Computed values

Q: What does GGA-PBEsol give for tetragonal Al2Ag2Li (P4/nmm) (remark: doubtful)?
A: The density of states within about 0.2 eV of the Fermi energy is 0.403 states/eV per atom.

Q: What does GGA-PBEsol give for tetragonal VBe12 (I4/mmm)?
A: The mean atomic volume is 8 Å^3/atom.

Task: estimate the r²SCAN+rVV10 result for SiGe (Pmma).
Answer: mean atomic volume 21 Å^3/atom

Task: estimate the GGA-PBE result for a two-dimensional (2D) nanosheet of NiMnP2S6.
Answer: ionization potential 5.3 eV

Task: estimate the mBJ result for ScIn3N4 (Pm).
Answer: hole effective mass mh* harmonically averaged over directions 0.559 m_0

In experiments on ScTe (P63/mmc), the density is 5.65 g/cm³ (hexagonal, 298 K) and a = 4.12, c = 6.748 Å (NiAs type, 298 K).
Task: estimate the GGA-PBE result for NiAs-type scandium monotelluride.
Answer: crystallographic density Dx 5.564 g cm⁻³, average nearest-neighbour interatomic distance 2.954 Å, lattice constant a 4.122 Å, lattice constant c 6.998 Å and ⟨d⟩ from the Sc site to its 6 NNs 2.954 Å

Task: estimate the SevenNet-l3i5 (machine-learned potential) result for orthorhombic MoSnO5 (Amm2).
Answer: mean atomic volume 15 Å^3/atom

Q: What does GGA-PBE give for NiFe (R-3m) (remark: doubtful: it includes the strain energy of another functional's geometry)?
A: The formation energy per atom is 0.0 eV/atom.

Q: What does GGA-PBEsol give for CsCl-type SiCo (Pm-3m)?
A: The density of states within about 0.2 eV of the Fermi energy is 0.901 states/eV per atom, the DOS spin polarization near EF is -54.25 % and the maximum site-projected spin moment is 0.473 μ_B.

Q: What does RPBE give for trigonal CrAuTe2 (P-3m1) (remark: not the ground state; doubtful: it includes the strain energy of another functional's geometry)?
A: The formation energy per atom is -0.1 eV/atom.

Q: What does GGA-PBEsol give for orthorhombic PtRu3 (Pmm2)?
A: The mean atomic volume is 14 Å^3/atom.

Task: estimate the GGA-PBEsol result for Sr2ZrOsO6 (P4/mmm).
Answer: magnetic moment 0.0 Bohr magnetons per atom